Relaxed structures from a DFT study of a Ga vacancy near the interface of Al2O3 on As-terminated In0.5Ga0.5As(001)

They can include metastable forms and reference structures, such as a clean host or a free molecule. Learned potentials proposed many of the starting structures, and made any amorphous part.

A periodic cell (Al58As56Ga23H4In24O81, charge +3), relaxed in r2SCAN:
246
Lattice="11.849 0 0 0 11.7451 0 -0.5169 -0.4714 31.2563" pbc="T T T"
As 4.154 4.779 0.123
As 7.951 2.091 0.233
As 10.608 4.794 0.24
As 0.608 6.471 0.152
As 8.016 7.795 0.245
H 5.176 5.896 0.286
As 9.555 9.693 0.573
As 2.351 0.966 1
As 3.106 10.354 1.018
Ga 8.475 0.016 1.591
In 5.762 3.183 1.595
Ga 2.491 5.75 1.649
In 11.604 8.4 1.694
In 5.679 8.858 1.666
In 11.589 2.963 1.836
Ga 8.991 5.927 1.778
As 4.066 1.589 2.768
As 1.515 9.858 2.892
As 10.058 1.277 3.049
As 4.095 7.176 2.977
As 7.456 4.458 3.069
As 7.255 10.292 3.154
As 1.422 4.29 3.268
As 10.081 7.283 3.439
In -0.026 11.616 4.431
In 5.524 -0.034 4.504
Ga 8.692 2.825 4.547
Ga 2.879 2.876 4.594
In 5.782 5.825 4.575
Ga 2.809 8.565 4.573
Ga 8.68 8.819 4.709
In 11.661 5.726 4.797
As 7.249 1.385 5.949
As 1.492 1.348 5.975
As 4.071 10.153 6.005
As 10.172 10.249 6.014
As 10.01 4.223 6.107
As 4.219 4.324 6.051
As 1.447 7.234 6.123
As 7.302 7.315 6.085
Ga 8.705 -0.06 7.46
In 11.698 2.768 7.527
Ga 2.769 11.619 7.544
In 5.769 2.838 7.581
Ga 2.808 5.748 7.556
Ga 8.664 5.78 7.551
In 11.667 8.723 7.589
In 5.704 8.765 7.583
As 4.159 1.332 8.998
As 10.057 1.344 8.971
As 1.427 4.281 8.976
As 7.328 4.332 9.037
As 4.143 7.22 9.002
As 10.052 7.226 9.003
As 1.423 10.184 9.037
As 7.374 10.223 8.966
In 5.785 -0.098 10.527
In 11.648 -0.104 10.511
Ga 2.791 2.82 10.471
Ga 8.73 2.841 10.459
In 11.64 5.721 10.485
In 5.701 5.772 10.546
Ga 2.777 8.657 10.497
Ga 8.699 8.73 10.494
As 1.392 1.411 11.93
As 1.375 7.194 11.938
As 7.32 7.255 11.95
As 4.207 10.082 11.917
As 7.379 1.431 11.958
As 4.13 4.249 11.996
As 10.087 4.225 11.977
As 10.079 10.173 11.984
Ga 2.808 -0.134 13.249
Ga 8.764 -0.007 13.438
Ga 2.679 5.685 13.436
Ga 8.669 5.725 13.358
In 5.8 2.853 13.525
In -0.183 8.666 13.474
In -0.161 2.812 13.565
In 5.762 8.664 13.557
As 4.142 1.258 14.756
As 9.98 7.142 14.834
As 1.446 10.27 14.762
As 4.025 7.122 14.877
As 7.419 10.289 14.852
As 7.329 4.431 15.015
As 10.134 1.349 15.096
As 1.395 4.266 15.097
Ga 2.865 8.866 16.222
Ga 8.787 8.787 16.277
In 5.626 -0.198 16.35
Ga 2.787 2.539 16.388
Ga 8.705 2.932 16.439
In 11.529 5.787 16.469
In -0.074 -0.222 16.579
In 5.526 5.734 16.552
As 0.77 7.985 17.45
As 6.599 7.976 17.499
H 8.435 0.324 17.717
As 7.329 1.364 17.748
As 4.555 3.531 17.741
As 2.125 0.601 17.777
As 4.67 9.597 17.832
As 10.651 9.473 17.879
As 10.005 4.495 18.243
H 1.111 7.712 18.902
Al 3.017 3.952 19.451
O 9.604 -0.265 19.748
O 1.415 4.654 19.792
O 6.889 5.89 19.836
Al -0.156 3.731 19.878
Al 6.926 7.835 19.906
O 0.006 1.939 20.004
Al 8.648 5.704 19.976
Al 1.584 1.034 20.099
Al 7.467 1.732 20.18
O 6.933 9.604 20.21
O 4.509 0.322 20.343
O 8.79 7.48 20.4
Al 10.407 1.019 20.511
O 9.14 2.305 20.546
Al 8.332 10.655 20.533
O 3.832 5.144 20.593
O 2.756 2.49 20.689
O 6.097 2.78 20.722
Al 5.633 10.81 20.667
Al 4.507 1.936 20.781
Al 5.488 5.732 20.889
O 7.13 0.163 20.966
Al 2.144 5.819 21.089
O 5.469 7.498 21.107
O 1.187 -0.133 21.326
O 2.649 7.493 21.488
O 11.15 3.863 21.608
O 8.748 4.96 21.619
O 0.401 6.378 21.658
Al 9.859 8.24 21.657
O -0.292 8.895 21.88
O 9.135 9.857 21.899
Al 9.345 3.321 22.012
Al 4.174 8.284 22.049
O 4.744 10.009 22.064
O 10.534 0.668 22.294
O 6.242 5.118 22.435
Al 1.079 7.844 22.437
Al 0.677 10.397 22.414
O 4.425 2.595 22.534
Al 6.174 3.317 22.475
O 1.996 4.724 22.545
O 7.799 2.572 22.67
Al 2.709 3.138 22.719
Al 0.199 4.965 22.665
Al 7.921 5.902 22.931
O 9.287 7.168 22.998
O 1.949 9.381 23.094
Al 9.762 10.835 23.234
O 1.253 2.364 23.337
Al 11.431 1.783 23.351
Al 4.776 10.931 23.629
O 10.122 2.957 23.675
O 5.906 0.693 23.788
O 4.137 7.687 23.777
O 11.433 10.687 23.902
O 8.491 0.03 24.003
Al 7.488 1.475 24.008
O 3.527 0.442 24.218
O 1.191 7.321 24.172
O 7.103 7.081 24.267
O 6.11 3.114 24.35
O 8.316 4.866 24.411
O 11.436 5.172 24.36
O 6.119 9.958 24.43
Al 4.64 1.874 24.454
O 3.237 3.205 24.646
Al 8.808 7.759 24.606
Al 2.628 8.495 24.572
O 9.053 9.48 24.554
Al 9.956 4.269 24.856
Al 5.433 7.2 24.875
O 3.75 9.913 24.929
O -0.028 1.329 25.039
Al 7.702 10.489 24.961
Al 6.687 4.587 25.131
Al 1.548 2.313 25.236
O 5.141 5.475 25.314
Al 0.75 6.111 25.396
Al -0.141 -0.346 25.496
O 7.983 1.68 25.793
Al 3.627 4.553 25.772
Al 2.988 11.347 25.786
O 2.426 5.769 25.912
O 9.604 7.166 26
Al 5.34 9.853 26.058
O 1.282 10.625 26.206
O 4.984 1.818 26.287
O 0.968 3.556 26.296
O 2.428 1.207 26.377
O 9.867 3.516 26.429
O 2.335 8.259 26.358
O 5.365 8.111 26.452
O 10.394 0.091 26.643
Al 9.615 1.723 26.577
O 7.119 10.393 26.623
Al 6.601 2.24 26.744
O 6.828 4.021 26.783
O 4.324 10.954 27.023
O 0.35 6.699 27.1
Al 1.074 9.136 27.243
O 3.615 3.756 27.394
Al 3.558 1.953 27.533
Al 2.267 6.766 27.479
Al 10.035 7.983 27.456
O 11.14 9.407 27.553
Al 1.102 3.616 28.014
Al 9.726 3.842 28.241
O 3.92 6.371 28.193
Al 5.143 7.613 28.179
Al 10.69 11.057 28.25
Al 6.734 4.833 28.344
O 8.455 8.52 28.271
Al 7.645 10.117 28.298
O 6.955 1.782 28.385
O 9.507 2.063 28.377
O 6.576 6.59 28.504
O 11.369 4.259 28.591
O 1.801 5.222 28.627
O 1.657 8.29 28.74
O 1.932 2.196 28.758
O 8.435 4.938 28.765
Al -0.043 5.989 28.838
O 10.204 6.849 28.821
Al 4.623 11.043 28.778
O 8.99 11.217 28.817
O 4.433 1.209 28.944
Al 3.667 4.745 28.914
Al 8.355 6.854 29.143
O 4.387 8.925 29.116
O 0.138 -0.083 29.172
O 5.488 3.943 29.207
O 6.303 10.751 29.169
Al 8.316 1.067 29.279
O 2.838 10.969 29.304
Al 1.679 0.607 29.59
Al 5.732 2.18 29.637
Al 2.747 9.237 29.747
H 9.416 9.414 30.386

A periodic cell (Al58As56Ga23H4In24O81, charge +3), relaxed in r2SCAN:
246
Lattice="11.849 0 0 0 11.7451 0 -0.5169 -0.4714 31.2563" pbc="T T T"
As 8.014 7.779 0.147
As 7.934 2.062 0.249
As 4.111 4.721 0.215
As 10.602 4.836 0.302
As 0.623 6.508 0.263
As 1.036 0.753 0.36
H 5.212 5.746 0.454
As 9.498 9.713 0.575
In 5.242 8.883 0.994
In 11.683 2.812 1.596
In 5.671 2.981 1.621
Ga 8.361 -0.017 1.691
Ga 8.95 5.994 1.734
In 11.632 8.592 1.696
As 2.791 11.534 1.705
Ga 2.468 5.759 1.776
As 3.983 7.378 2.925
As 6.922 10.13 2.92
As 9.937 1.408 3.039
As 7.319 4.492 3.024
As 4.02 1.47 3.122
As 1.306 10.199 3.184
As 1.305 4.214 3.259
As 10.052 7.373 3.403
Ga 8.59 2.909 4.516
In 5.597 5.91 4.453
In 11.492 -0.009 4.592
Ga 2.727 8.721 4.6
Ga 8.463 8.845 4.556
In 5.607 11.664 4.573
Ga 2.703 2.894 4.719
In 11.597 5.743 4.72
As 7.228 1.425 5.993
As 4.113 4.399 6.047
As 7.174 7.313 6.021
As 9.902 10.241 6.037
As 1.324 1.369 6.084
As 9.928 4.295 6.093
As 1.355 7.281 6.084
As 4.032 10.217 6.08
Ga 8.59 -0.021 7.513
In 5.667 2.885 7.526
Ga 2.713 5.822 7.545
Ga 8.558 5.832 7.503
In 11.538 8.754 7.506
Ga 2.676 -0.088 7.574
In 11.574 2.859 7.565
In 5.636 8.762 7.574
As 4.066 1.404 8.995
As 9.97 1.384 9.005
As 1.346 4.353 8.999
As 7.236 4.364 9.005
As 4.062 7.258 9.025
As 9.944 7.277 8.978
As 1.303 10.192 9.012
As 7.258 10.242 9.002
Ga 8.628 2.888 10.444
In 11.569 -0.077 10.498
In 5.668 -0.048 10.509
Ga 2.713 2.878 10.473
In 5.626 5.792 10.534
In 11.536 5.801 10.465
Ga 2.679 8.717 10.481
Ga 8.609 8.761 10.489
As 1.324 1.435 11.921
As 7.272 1.468 11.94
As 9.998 4.28 11.948
As 1.297 7.256 11.937
As 7.241 7.278 11.948
As 4.114 10.13 11.921
As 4.064 4.285 12.011
As 10.001 10.202 11.982
Ga 2.732 -0.072 13.272
Ga 8.658 0.021 13.39
Ga 2.615 5.751 13.404
Ga 8.597 5.752 13.356
In 5.741 2.89 13.543
In 11.611 2.861 13.502
In 5.691 8.714 13.531
In 11.571 8.709 13.492
As 4.112 1.258 14.79
As 3.971 7.168 14.849
As 9.915 7.155 14.842
As 1.44 10.267 14.79
As 7.358 10.311 14.843
As 10.022 1.408 15.002
As 1.304 4.343 15.022
As 7.292 4.454 15.02
Ga 2.76 2.722 16.27
Ga 8.707 8.79 16.264
Ga 2.841 8.855 16.26
In 5.617 -0.19 16.394
In 11.528 -0.234 16.464
Ga 8.659 2.955 16.47
In 5.473 5.776 16.499
In 11.463 5.805 16.486
As 0.714 8.001 17.458
As 6.558 7.978 17.515
As 1.702 0.937 17.58
H 8.431 0.335 17.724
As 4.547 3.592 17.657
As 7.321 1.37 17.789
As 10.582 9.48 17.864
As 4.65 9.578 17.859
As 10.02 4.467 18.266
H 1.023 7.749 18.919
Al 3.051 3.953 19.423
O 9.64 -0.259 19.752
O 1.444 4.647 19.799
O 6.901 5.886 19.836
Al -0.114 3.721 19.915
Al 6.938 7.82 19.929
O 0.059 1.928 20.002
Al 8.658 5.684 19.989
Al 1.636 1.014 20.051
Al 7.503 1.721 20.242
O 6.97 9.593 20.199
O 4.556 0.284 20.311
O 2.828 2.403 20.422
O 8.814 7.461 20.393
Al 10.449 1.022 20.52
O 9.183 2.308 20.547
Al 8.378 10.637 20.533
O 3.857 5.122 20.583
O 6.092 2.738 20.729
Al 5.682 10.793 20.695
Al 4.505 1.888 20.804
Al 5.502 5.728 20.903
O 7.177 0.137 20.99
Al 2.164 5.802 21.095
O 5.474 7.495 21.116
O 1.249 -0.2 21.223
O 2.656 7.475 21.469
O 11.201 3.833 21.647
O 8.773 4.925 21.614
O 0.417 6.347 21.695
Al 9.905 8.201 21.659
O -0.243 8.858 21.852
O 9.189 9.829 21.881
Al 9.382 3.3 22.045
Al 4.159 8.286 22.063
O 4.776 10 22.065
O 10.592 0.696 22.292
O 6.271 5.092 22.425
Al 0.736 10.362 22.359
O 4.384 2.619 22.509
Al 6.191 3.29 22.476
Al 1.11 7.811 22.475
O 7.826 2.527 22.648
O 2.044 4.753 22.576
Al 0.232 4.948 22.726
Al 7.967 5.861 22.943
Al 2.778 3.244 22.963
O 9.345 7.116 22.984
O 1.995 9.356 23.084
Al 9.815 10.797 23.224
Al -0.378 1.812 23.369
O 1.303 2.404 23.378
Al 4.835 10.927 23.625
O 5.941 0.706 23.73
O 10.145 2.957 23.711
O 4.129 7.675 23.768
O -0.357 10.672 23.826
O 8.535 -0.03 23.997
Al 7.539 1.424 24.002
O 3.589 0.452 24.187
O 7.156 7.035 24.239
O 1.208 7.318 24.221
O 6.132 3.106 24.32
O 8.352 4.816 24.417
O -0.344 5.119 24.43
O 6.179 9.98 24.415
Al 4.703 1.866 24.484
O 9.128 9.403 24.538
Al 8.9 7.678 24.617
Al 2.611 8.531 24.649
O 3.3 3.247 24.717
Al 5.457 7.149 24.795
O 3.818 9.907 24.922
O 0.025 1.311 25.033
Al 9.994 4.242 24.951
Al 7.778 10.405 24.963
Al 6.707 4.572 25.123
Al 1.559 2.292 25.301
O 5.155 5.45 25.298
Al -0.054 -0.384 25.421
Al 0.778 6.124 25.484
Al 3.074 -0.374 25.744
O 7.991 1.599 25.801
Al 3.644 4.594 25.875
O 9.753 6.972 25.927
O 2.464 5.836 26.016
Al 5.384 9.801 26.043
O 1.416 10.646 26.023
O 5.037 1.829 26.287
O 5.41 8.043 26.334
O 2.522 1.217 26.357
O 1.048 3.548 26.359
O 2.294 8.351 26.441
O 9.912 3.397 26.493
O 10.444 -0.018 26.556
Al 9.619 1.606 26.626
O 7.196 10.219 26.615
Al 6.647 2.24 26.763
O 6.851 4.007 26.758
O 4.437 11 26.992
O 0.335 6.63 27.21
Al 10.377 7.687 27.393
O 11.271 9.23 27.423
O 3.651 3.763 27.473
Al 1.264 9.476 27.496
Al 3.616 1.949 27.561
Al 2.289 6.9 27.582
Al 5.327 7.536 28.043
Al 1.201 3.527 28.083
Al 10.801 10.838 28.087
O 8.637 8.365 28.193
Al 7.853 9.943 28.239
Al 6.828 4.758 28.348
O 3.974 6.434 28.273
O 9.483 1.846 28.414
O 6.996 1.929 28.425
Al 9.777 3.635 28.361
O 6.716 6.511 28.379
O 0.66 11.071 28.524
O 2.001 2.032 28.732
O -0.406 4.065 28.688
O 1.844 5.178 28.716
Al 4.887 11.12 28.733
O 8.514 4.804 28.782
O 1.999 8.383 28.843
O 4.89 9.061 28.833
O 9.186 11.041 28.774
O 4.556 1.236 28.929
O 10.301 6.681 28.867
Al 3.723 4.793 28.997
Al 0.022 5.798 28.979
O 6.697 11.069 29.048
Al 8.481 6.766 29.117
Al 8.096 0.728 29.228
O 5.514 4.024 29.264
Al 1.771 0.369 29.501
O 3.198 10.898 29.53
Al 5.773 2.276 29.693
Al 3.344 9.107 29.789
H 9.42 9.494 30.418

A periodic cell (Al58As56Ga23H4In24O81, charge +3), relaxed in r2SCAN:
246
Lattice="11.849 0 0 0 11.7451 0 -0.5169 -0.4714 31.2563" pbc="T T T"
As 7.965 2.081 0.19
As 4.12 4.749 0.169
As 8.109 7.751 0.223
As 4.432 10.58 0.249
As 10.559 4.877 0.404
H 5.211 5.79 0.386
As 0.62 6.497 0.471
As 9.537 9.736 0.585
In 5.81 8.737 1.52
In 5.775 3 1.596
Ga 8.389 0.004 1.688
Ga 2.578 5.745 1.847
In 11.605 8.601 1.811
Ga 8.951 6.012 1.903
In 11.367 3.142 2.094
As 3.598 10.905 2.478
As 4.206 1.494 3.149
As 7.359 4.468 3.12
As 4.092 7.306 3.067
As 9.961 1.29 3.175
As 1.35 10.144 3.188
As 7.235 10.193 3.24
As 1.471 4.21 3.378
As 10.132 7.343 3.541
In 5.685 5.855 4.635
In 11.639 -0.066 4.716
Ga 8.647 2.895 4.65
Ga 2.758 8.692 4.699
In 5.737 -0.012 4.766
Ga 2.836 2.798 4.828
Ga 8.662 8.831 4.807
In 11.719 5.743 4.869
As 4.113 10.197 6.143
As 1.426 1.335 6.189
As 7.369 1.434 6.177
As 4.205 4.321 6.168
As 10.022 4.277 6.177
As 1.467 7.253 6.229
As 7.273 7.295 6.152
As 10.089 10.221 6.221
Ga 8.649 5.803 7.624
Ga 8.726 -0.046 7.664
In 11.662 2.828 7.662
In 5.763 2.854 7.702
Ga 2.809 5.759 7.664
In 11.673 8.707 7.704
In 5.709 8.751 7.679
Ga 2.78 11.606 7.685
As 4.151 1.349 9.113
As 10.082 1.371 9.124
As 1.418 4.314 9.09
As 7.337 4.352 9.133
As 4.146 7.222 9.106
As 10.03 7.232 9.101
As 7.347 10.224 9.091
As 1.422 10.172 9.151
In 5.766 -0.094 10.632
In 11.666 -0.099 10.618
Ga 2.782 2.839 10.563
Ga 8.723 2.861 10.561
In 11.621 5.74 10.581
In 5.705 5.779 10.635
Ga 2.777 8.652 10.593
Ga 8.689 8.742 10.588
As 1.402 1.42 12.022
As 7.371 1.441 12.039
As 1.365 7.201 12.025
As 7.314 7.265 12.038
As 4.198 10.079 12.011
As 10.083 4.237 12.073
As 4.128 4.264 12.078
As 10.076 10.183 12.066
Ga 2.802 -0.136 13.325
Ga 8.663 5.739 13.431
Ga 8.761 0.005 13.503
Ga 2.672 5.693 13.504
In -0.189 8.677 13.545
In -0.161 2.815 13.636
In 5.796 2.863 13.589
In 5.757 8.667 13.639
As 4.146 1.258 14.806
As 1.437 10.273 14.833
As 4.01 7.127 14.95
As 9.976 7.156 14.897
As 7.421 10.298 14.912
As 7.327 4.437 15.07
As 10.133 1.35 15.154
As 1.399 4.271 15.158
Ga 8.791 8.802 16.331
Ga 2.848 8.867 16.291
In 5.625 -0.191 16.394
Ga 2.783 2.533 16.417
Ga 8.708 2.938 16.471
In 11.533 5.795 16.504
In -0.09 -0.223 16.635
In 5.522 5.725 16.594
As 0.761 7.982 17.514
As 6.588 7.98 17.502
H 8.433 0.332 17.736
As 2.129 0.595 17.794
As 7.329 1.372 17.767
As 4.579 3.494 17.764
As 10.649 9.473 17.945
As 4.672 9.605 17.879
As 9.995 4.484 18.233
H 1.095 7.699 18.965
Al 3.004 3.958 19.411
O 9.594 -0.266 19.731
O 1.402 4.65 19.754
O 6.877 5.872 19.808
Al -0.179 3.738 19.87
Al 8.632 5.676 19.939
Al 6.925 7.829 19.887
O -0.01 1.949 19.987
Al 1.572 1.058 20.083
Al 7.472 1.73 20.191
O 6.926 9.602 20.18
O 4.504 0.364 20.311
O 8.776 7.451 20.371
Al 10.406 1.009 20.497
O 3.825 5.15 20.546
Al 8.317 10.649 20.503
O 9.145 2.29 20.558
Al 5.612 10.823 20.596
Al 4.507 1.979 20.735
O 2.735 2.516 20.69
O 6.109 2.788 20.726
Al 5.478 5.732 20.86
O 7.118 0.156 20.95
Al 2.139 5.832 21.025
O 5.463 7.502 21.065
O 1.159 -0.085 21.321
O 2.639 7.522 21.345
O 11.146 3.868 21.605
O 8.743 4.91 21.567
O 0.399 6.365 21.608
Al 9.848 8.217 21.616
O -0.297 8.887 21.769
Al 4.145 8.33 21.936
O 9.118 9.83 21.854
Al 9.357 3.292 22.032
O 4.714 10.052 22.003
O 10.528 0.638 22.281
Al 1.093 7.868 22.298
Al 0.648 10.391 22.342
O 6.243 5.115 22.405
O 4.399 2.634 22.521
Al 6.175 3.316 22.472
O 2.041 4.787 22.513
Al 2.681 3.168 22.607
Al 0.23 4.954 22.647
O 7.796 2.543 22.676
Al 7.95 5.845 22.871
O 9.26 7.14 22.961
O 1.973 9.412 22.965
Al 9.74 10.805 23.182
Al -0.374 1.748 23.309
O 1.215 2.495 23.265
O 4.12 7.713 23.647
Al 4.75 10.971 23.581
O 10.164 2.902 23.698
O 5.828 0.732 23.759
O 11.391 10.565 23.821
O 8.453 -0.028 23.967
Al 7.452 1.419 23.98
O 1.242 7.373 24.021
O 3.436 0.539 24.29
O 6.08 3.168 24.332
O 8.349 4.803 24.336
O 11.436 5.2 24.337
O 7.072 6.925 24.269
O 6.127 9.978 24.328
Al 4.601 1.949 24.429
Al 2.651 8.538 24.462
O 9.051 9.381 24.498
Al 8.787 7.663 24.601
O 3.173 3.199 24.688
Al 5.37 7.165 24.743
O 3.766 9.948 24.838
O 0.21 1.139 24.884
Al 9.978 4.241 24.863
Al 7.72 10.393 24.902
Al 6.658 4.707 25.03
Al 1.589 2.254 25.185
O 5.014 5.479 25.221
Al 0.691 6.299 25.265
Al -0.146 11.283 25.39
Al 3.522 4.611 25.745
O 7.873 1.652 25.757
Al 3.029 11.318 25.796
O 2.232 5.736 25.951
O 9.516 7.001 25.994
Al 5.374 9.803 25.956
O 1.303 10.539 26.084
O 2.477 8.238 26.243
O 4.913 1.969 26.267
O 0.911 3.387 26.299
O 5.369 8.052 26.289
O 10.304 0.081 26.398
O 9.85 3.444 26.429
O 7.159 10.17 26.549
Al 9.482 1.668 26.552
O 2.396 1.071 26.658
Al 6.547 2.38 26.669
O 6.811 4.149 26.695
O 0.228 7.211 26.745
O 4.532 11.069 26.846
Al 1.009 8.978 27.026
Al 10.302 7.787 27.341
O 3.582 3.916 27.417
O 11.105 9.427 27.404
Al 2.218 6.826 27.477
Al 3.615 2.122 27.552
Al 1.059 3.685 27.975
Al 5.197 7.604 28.012
Al 10.625 11.043 28.014
O 3.879 6.452 28.233
Al 7.75 9.974 28.194
O 9.326 1.916 28.328
O 6.867 1.998 28.337
Al 9.682 3.678 28.256
Al 6.782 4.861 28.295
O 8.582 8.415 28.253
Al 1.67 0.613 28.445
O 6.615 6.607 28.431
O 1.542 5.41 28.559
O 1.744 8.344 28.594
Al 4.764 11.183 28.621
O 0.1 0.077 28.703
O 1.992 2.349 28.722
O 11.313 4.096 28.722
O 4.627 9.123 28.739
O 9.02 11.113 28.697
O 8.473 4.897 28.755
O 10.347 6.751 28.825
O 2.822 11.043 28.808
O 4.466 1.3 28.921
Al 3.784 4.825 28.968
O 6.564 11.1 28.96
Al 7.959 0.781 29.118
Al 8.455 6.815 29.087
O 5.492 4.073 29.213
Al -0.119 5.746 29.33
Al 2.938 9.359 29.398
Al 5.717 2.308 29.667
H 9.454 9.457 30.412

A periodic cell (Al58As56Ga23H4In24O81, charge +3), relaxed in r2SCAN:
246
Lattice="11.849 0 0 0 11.7451 0 -0.5169 -0.4714 31.2563" pbc="T T T"
As 7.987 2.12 0.179
As 4.136 4.758 0.166
As 8.046 7.821 0.249
As 10.542 4.915 0.396
H 5.176 5.85 0.384
As 0.584 6.556 0.504
As 9.566 9.729 0.637
As 3.687 0.758 0.724
As 3.616 10.18 0.707
Ga 8.418 0.024 1.633
In 5.828 3.085 1.641
In 5.718 8.74 1.728
Ga 2.539 5.714 1.803
Ga 8.93 6.042 1.886
In 11.663 8.657 1.985
In 11.31 3.116 2.052
As 4.266 1.431 3.002
As 1.622 10.21 2.987
As 7.43 4.479 3.137
As 4.067 7.178 3.127
As 9.988 1.223 3.171
As 7.279 10.207 3.219
As 1.442 4.16 3.316
As 10.116 7.306 3.543
Ga 8.659 2.82 4.634
Ga 2.701 8.689 4.604
In 11.738 11.498 4.591
Ga 2.82 2.733 4.722
In 5.705 5.768 4.664
In 5.661 11.628 4.682
In 11.713 5.689 4.842
Ga 8.66 8.763 4.823
As 1.42 1.266 6.098
As 7.292 1.369 6.1
As 4.172 4.234 6.127
As 4.082 10.127 6.11
As 10.015 4.226 6.156
As 1.459 7.228 6.175
As 7.256 7.252 6.162
As 10.087 10.206 6.175
Ga 8.689 -0.075 7.605
In 11.654 2.767 7.613
Ga 2.786 5.713 7.609
Ga 8.649 5.757 7.613
Ga 2.77 11.576 7.633
In 5.743 2.799 7.671
In 5.684 8.717 7.663
In 11.656 8.666 7.656
As 1.411 4.256 9.045
As 4.14 1.298 9.091
As 10.061 1.321 9.077
As 7.322 4.3 9.102
As 4.125 7.168 9.072
As 10.03 7.193 9.078
As 1.412 10.133 9.106
As 7.341 10.183 9.059
Ga 2.775 2.794 10.537
Ga 8.715 2.821 10.533
In 11.616 5.692 10.55
In 5.761 -0.138 10.608
In 11.656 -0.143 10.577
In 5.694 5.738 10.604
Ga 2.762 8.611 10.556
Ga 8.682 8.704 10.561
As 1.386 1.38 11.994
As 7.366 1.4 12.016
As 10.076 4.196 12.048
As 1.361 7.156 11.998
As 7.304 7.227 12.011
As 4.185 10.037 11.983
As 10.07 10.147 12.04
As 4.119 4.224 12.054
Ga 2.795 -0.17 13.301
Ga 8.655 5.705 13.407
Ga 8.758 -0.03 13.483
Ga 2.67 5.656 13.486
In -0.195 8.641 13.518
In -0.166 2.779 13.617
In 5.789 2.828 13.568
In 5.746 8.633 13.615
As 4.136 1.226 14.792
As 1.431 10.239 14.813
As 4.006 7.093 14.934
As 9.969 7.124 14.874
As 7.412 10.267 14.89
As 10.126 1.32 15.141
As 1.392 4.237 15.143
As 7.32 4.404 15.052
Ga 2.848 8.841 16.272
Ga 8.781 8.771 16.309
In 5.623 -0.217 16.383
Ga 2.779 2.504 16.411
Ga 8.701 2.909 16.462
In 11.528 5.77 16.487
In 5.524 5.701 16.585
In -0.093 11.493 16.62
As 0.755 7.96 17.496
As 6.583 7.963 17.498
H 8.429 0.311 17.743
As 2.121 0.571 17.797
As 7.324 1.351 17.774
As 4.568 3.477 17.764
As 10.638 9.446 17.923
As 4.659 9.584 17.866
As 9.992 4.478 18.233
H 1.085 7.674 18.948
Al 3.007 3.972 19.417
O 9.614 -0.264 19.74
O 1.406 4.664 19.763
O 6.88 5.889 19.814
Al -0.175 3.752 19.878
Al 8.636 5.69 19.935
Al 6.928 7.845 19.887
O -0.003 1.962 19.995
Al 1.575 1.065 20.089
Al 7.479 1.742 20.199
O 6.93 9.622 20.174
O 4.524 0.378 20.316
O 8.78 7.466 20.375
Al 10.416 1.017 20.507
O 3.833 5.169 20.543
Al 8.329 10.661 20.507
O 9.153 2.296 20.568
Al 5.631 10.845 20.622
Al 4.515 1.996 20.736
O 2.742 2.526 20.692
O 6.119 2.803 20.735
Al 5.484 5.753 20.866
O 7.136 0.169 20.971
Al 2.147 5.851 21.032
O 5.472 7.523 21.078
O 1.158 -0.07 21.334
O 2.648 7.54 21.363
O 11.153 3.883 21.613
O 8.754 4.92 21.561
O 0.409 6.378 21.621
Al 9.841 8.232 21.63
O -0.302 8.899 21.787
O 9.113 9.844 21.869
Al 9.366 3.305 22.04
Al 4.155 8.349 21.956
O 4.727 10.074 22.021
O 10.536 0.645 22.292
Al 1.096 7.884 22.311
O 6.254 5.135 22.407
Al 0.641 10.408 22.358
O 4.407 2.652 22.527
Al 6.183 3.333 22.484
O 2.058 4.805 22.518
Al 2.69 3.184 22.618
O 7.804 2.56 22.687
Al 0.246 4.962 22.658
Al 7.959 5.844 22.867
O 9.224 7.163 22.973
O 1.973 9.435 22.975
Al 9.739 10.816 23.197
Al -0.362 1.758 23.316
O 1.216 2.526 23.272
Al 4.755 10.999 23.598
O 10.177 2.911 23.707
O 4.126 7.744 23.671
O 5.838 0.76 23.779
O 11.386 10.574 23.844
O 8.461 -0.013 23.99
Al 7.469 1.439 23.994
O 1.243 7.397 24.034
O 3.443 0.573 24.31
O 6.082 3.216 24.342
O 8.368 4.813 24.325
O -0.404 5.22 24.344
O 7.053 6.887 24.345
O 6.13 9.998 24.347
Al 4.613 1.984 24.444
Al 2.648 8.567 24.476
O 9.036 9.382 24.519
Al 8.773 7.664 24.63
O 3.174 3.222 24.698
Al 5.348 7.192 24.797
O 3.768 9.98 24.846
O 0.238 1.144 24.882
Al 9.988 4.258 24.867
Al 7.722 10.412 24.925
Al 6.662 4.78 25.024
Al 1.597 2.274 25.199
O 4.989 5.507 25.243
Al 0.686 6.329 25.282
Al -0.141 11.3 25.41
O 7.889 1.694 25.762
Al 3.509 4.637 25.758
Al 3.025 11.346 25.808
O 2.219 5.759 25.974
O 9.527 7.014 26.014
Al 5.373 9.833 25.971
O 1.314 10.561 26.097
O 4.928 1.999 26.275
O 0.918 3.398 26.319
O 5.353 8.094 26.342
O 2.48 8.262 26.252
O 10.324 0.124 26.421
O 9.859 3.481 26.44
Al 9.495 1.708 26.568
O 7.154 10.211 26.572
O 2.412 1.085 26.699
Al 6.561 2.438 26.663
O 6.821 4.209 26.69
O 0.231 7.245 26.764
O 4.508 11.069 26.877
Al 1.012 9.006 27.039
O 3.582 3.947 27.427
Al 10.303 7.817 27.36
O 11.105 9.462 27.404
Al 2.218 6.859 27.498
Al 3.629 2.155 27.559
Al 1.065 3.72 27.993
Al 10.642 11.076 28.036
Al 5.183 7.658 28.076
Al 7.757 10.014 28.217
O 6.89 2.039 28.328
O 9.35 1.958 28.343
Al 9.687 3.725 28.268
Al 6.786 4.916 28.293
O 3.876 6.488 28.261
O 8.588 8.453 28.264
Al 1.703 0.652 28.523
O 6.611 6.659 28.461
O 1.543 5.446 28.582
O 1.755 8.399 28.604
Al 4.777 11.223 28.632
O 0.139 0.07 28.728
O 2.002 2.393 28.749
O 11.317 4.135 28.732
O 9.029 11.155 28.708
O 8.475 4.946 28.759
O 4.495 1.342 28.913
O 10.349 6.792 28.851
O 4.616 9.159 28.865
O 2.88 11.104 28.947
Al 3.791 4.852 28.98
O 6.563 11.129 28.987
Al 7.985 0.836 29.127
Al 8.454 6.862 29.118
O 5.505 4.112 29.207
Al -0.119 5.779 29.364
Al 2.917 9.401 29.477
Al 5.743 2.351 29.667
H 9.495 9.442 30.464
